formula	space group	case	theory	remark	result
clean W(110)	-	Ti atom (in C8H23N4Ti; bonded to H and 4 N) of reacted Ti(NMe2)4 (split into C8H23N4Ti (on W) and H (on W)), at a coverage of 0.88/nm²	PBEsol ΔSCF on r2SCAN+rVV10 geometries	its lab check passed, but had no case like this; its calibration, in a metal, may not carry over; other products may be lower; less sure for a transition metal in a compound	core-level Ti 2p3/2 binding energy (from the Fermi level, calibrated to one measured line) 454.83 eV
aqueous-phase Si(NH2)3-N(CH3)SiH3	-	initial state, bond at the dash not yet attacked	ωB97M-V/SMD//B3LYP-D4	-	Si-N Wiberg bond order (bond to the leaving group) 0.72; intrinsic atomic orbital charge on the central Si 1.73 e; intrinsic atomic orbital charge on the leaving N -1.03 e; HOMO energy -8.872 eV; LUMO energy (may be a diffuse state) 0.859 eV
low-cristobalite SiO2(101) (single-silanol coverage: 4.9 nm⁻²)	-	band of the symmetric Ga-C stretch of CH3 bonded to Ga (mixed with the motion of the slab's own bonds; 2 modes per cell) at the reacting site after the step O-H* + GaMe3 → O-GaMe2* + CH4, 1.6 nm² surface cell	r2SCAN+rVV10	the product may have lower forms; less sure, as it couples to atoms that were held	share of the named motion in the band 42 %
amorphous In2O3	-	O atom (bonded to 4 In at 2.10 to 2.29 Å), defect-free, quenched sample 4	r²SCAN	such values missed their lab check; a learned potential made the glass	quadrupole coupling C_Q of ¹⁷O 2.32 MHz; field-gradient asymmetry η 0.70
amorphous Ga-Zn mixed oxide with a molar Ga-to-Zn ratio of 1:5	-	O atom (bonded to 1 Ga and 2 Zn; 2.97 Å from the defect) at an O vacancy holding one H (charge +1; as H on metal; the missing O was bonded to 4 Zn; nearest metals Zn at 1.8 Å, Zn at 1.9 Å, Zn at 1.9 Å, Zn at 2.7 Å and Ga at 3.8 Å)	HSE06 on r2SCAN geometries	such values missed their lab check; a learned potential made the glass	quadrupole coupling C_Q of ¹⁷O -3.83 MHz
intermetallic SrAg5	No. 191	-	r2SCAN with spin–orbit coupling + Boltzmann transport	the same calculation in r2SCAN missed its lab check	phonon-limited resistivity at 673 K (along a) 24.1 μΩ cm; phonon-limited resistivity at 673 K (along c) 10.9 μΩ cm; phonon-limited resistivity at 673 K (averaged over directions) 17.2 μΩ cm
Li–Os pair (neutral atoms, isolated)	-	ΔE = E_pair − ΣE_atom, lowest electronic state identified	scalar-relativistic LDA	not checked against measurements; lacks spin-orbit coupling, which matters here	interaction energy (1.3 Å apart) 5.474 eV; interaction energy (1.4 Å apart) 2.915 eV; interaction energy (1.5 Å apart) 1.247 eV; interaction energy (1.6 Å apart) 0.098 eV; interaction energy (1.8 Å apart) -1.394 eV; interaction energy (2 Å apart) -2.154 eV
AlCl3 on 1 ML H-capped 4H-SiC(000-1) (one H atop each top C)	-	adsorbed without dissociation, 1.02/nm²	r2SCAN+rVV10	-	deformation energy of the surface 0.02 eV; deformation energy of the adsorbate 0.08 eV; interaction energy of the deformed adsorbate and surface -0.57 eV; nonlocal dispersion term of the adsorption energy -0.31 eV; zero-point energy change on adsorption 0.01 eV; highest harmonic wavenumber of the adsorbate 599 cm-1
single Fe atom on a freestanding h-BN sheet, one layer thick, with a divacancy	-	at its landing site	r2SCAN+rVV10	this method missed its lab check	distance from the sheet's mid-plane 0.61 Å
an isolated pair of neutral Al and Tl atoms	-	lowest electronic state found, relative to the separate atoms	scalar-relativistic ωB97M-V	not checked against measurements; lacks spin-orbit coupling, which matters here	interaction energy (1 Å apart) 133.1 eV; interaction energy (1.1 Å apart) 85.36 eV; interaction energy (1.2 Å apart) 55.70 eV; interaction energy (1.3 Å apart) 36.88 eV; interaction energy (1.4 Å apart) 24.63 eV; interaction energy (1.5 Å apart) 16.45 eV
monoclinic (P21/c) ZrO2 with Y on 6.25% of the cation sites and F on 3.12% of the anion sites	-	stress-free, one quasi-random Zr30Y2O62F2 cell	r2SCAN+rVV10	not checked against measurements	calculated band gap (counting any defect levels) 4.2 eV
Al5Mo	R-3c	0.2 at.% excess Al	PBEsol + dilute-defect thermodynamics	the same calculation in r2SCAN missed its lab check on diffusion in compounds	effective activation energy at 300 °C of diffusion by the Al vacancy, formation plus migration (along c) 1.69 eV; effective activation energy at 300 °C of diffusion by the Al antisite-vacancy pair, formation plus migration (along c) 4.64 eV; effective activation energy at 300 °C of diffusion by the Mo antisite-vacancy pair, formation plus migration (along c) 6.28 eV
neutral loss of NCO on electron ionization of gaseous Se(NCO)2 (products: Se(NCO)⁺ + NCO + 2 e⁻)	-	-	PBE0-D3(BJ)//ωB97X-D3(BJ)	not checked against measurements	thermochemical threshold energy at 0 K 11.46 eV
gas-phase dissociative electron attachment e⁻ + AlCl2(OMe) → AlCl(OMe)⁻ + Cl	-	-	r2SCAN-D4//ωB97X-D3(BJ)	not checked against measurements	thermochemical threshold energy at 0 K 3.20 eV
AlN(0001), with three F for every four top Al atoms	-	etch step *AlF + HF(g) → *AlF-F + H (on 1 N) (HF splitting its H-F bond), site containing one N initially bound to Al atoms 1.91, 1.91, 1.91 and 1.91 Å away, 1.00 nm² slab cell	r2SCAN+rVV10	one edge is a state of the slab's back; the polar slab has an unscreened field	highest occupied level of the slab (before the step, relative to vacuum) -8.38 eV; lowest unoccupied level of the slab (before the step, relative to vacuum) -4.91 eV
Si2CN4	No. 41	Sb_Si defect	r²SCAN	-	unpaired electrons (charge +1) 0.0; unpaired electrons (charge 0) 1; unpaired electrons (charge -1) 0.0
M-phase (P21/c) ZrO2 (011) film with 3 layers of metal ions and vacuum on both sides	-	clean surface	one-shot HSE06 on r2SCAN+rVV10 orbitals and geometries	not checked against measurements	surface energy (mean of both faces) 1.6 J/m2; energy relative to the bulk monoclinic (P21/c) phase 1233.5 meV per cation
SiH-covered Co/Si-terminated CoSi(100)	-	supercell area of 1.17 nm²	r2SCAN+rVV10//rev-vdW-DF2	not checked against measurements; the surface itself rearranges; the slab's lower magnetic state isn't used	mean formation energy per adsorbate (13.7 per nm², against SiH4(g) and H2(g)) -0.46 eV; mean formation energy per adsorbate (14.5 per nm², against SiH4(g) and H2(g)) -0.38 eV
Pca2₁ ZrO2 with 9.38% Mg on cation sites, compensated by vacancies on 4.69% of O sites	-	unstressed, one Zr29Mg3O61 special quasi-random structure, single-domain, long axis labelled 1, positive 3 along the polarization relative to the fluorite parent phase	PBEsol	not checked against measurements; a more distorted form of the stress-free polar phase is lower; functionals disagree widely	piezoelectric constant d33 -0.8 pm/V; piezoelectric constant d33,f of a clamped film (along c) -1.22 pm/V
Br–Xe pair (neutral atoms, isolated)	-	ΔE = E_pair − ΣE_atom, lowest electronic state identified	scalar-relativistic r2SCAN	not checked against measurements	interaction energy (1.3 Å apart) 79.57 eV; interaction energy (1.4 Å apart) 55.45 eV; interaction energy (1.5 Å apart) 38.76 eV; interaction energy (1.6 Å apart) 27.28 eV; interaction energy (1.8 Å apart) 13.65 eV; interaction energy (2 Å apart) 6.650 eV
PtIn2	Fm-3m	(111) top surface, current in that plane and perpendicular to [10-1], single crystal with fully diffuse surfaces	r2SCAN + a Boltzmann size-effect model	not checked against measurements; its bulk resistivity comes from a calculation that missed its lab check	square-wire resistivity at 295 K (5 nm wide) 23.6 μΩ cm; square-wire resistivity at 295 K (10 nm wide) 14.5 μΩ cm; square-wire resistivity at 295 K (20 nm wide) 9.97 μΩ cm
intermetallic Al3Sc	No. 221	Ga on Sc's site at the superlattice intrinsic stacking fault on (111), 1/3[-1-12] translation across the fault plane	r²SCAN	-	Bader charge of Ga (on the site nearest the fault plane) -0.58 e; distance from Ga to its nearest atom (on the site nearest the fault plane) 2.805 Å; Bader charge of Ga (far from the fault) -0.49 e; distance from Ga to its nearest atom (far from the fault) 2.847 Å; relaxation volume (far from the fault) 0.9 Å³
bare a-InGaZnO4	-	surface Zn atom (bonded to 3 O, and to F of the adsorbate; 1.6 Å below the adsorbate-free surface's top heavy atom; one of 2 alike) beside reacted ClF3 (split into ClF2 (on In and O) and F (on Zn)), at a coverage of 0.86/nm²	PBEsol ΔSCF on r2SCAN+rVV10 geometries	its lab check passed, but had no case like this; one small patch, and a learned potential made the glass; its calibration, in a metal, may not carry over; other products may be lower	core-level Zn 2p3/2 binding energy (from the vacuum level of the adsorbate-free surface, calibrated to one measured line) 1027.23 eV
amorphous In-Ga-Zn-O (In:Ga:Zn = 1:1:2)	-	Zn atom (bonded to 4 O; 3.56 Å from the defect) at an O vacancy (charge +2; the missing O was bonded to 1 In and 3 Zn; nearest metals Zn at 2.0 Å, Zn at 2.0 Å, Zn at 2.3 Å, In at 2.4 Å and In at 3.3 Å)	r²SCAN	not checked against measurements; a learned potential made the glass; includes a lasting rearrangement of the glass; without the cell's charged background, about 0.2 eV higher per unit of positive charge; with the core hole its sign may differ	initial-state Zn 1s binding-energy shift (relative to its element's mean in the defect-free film) 0.06 eV; initial-state Zn 1s binding-energy shift (relative to the same atom without the defect) 0.37 eV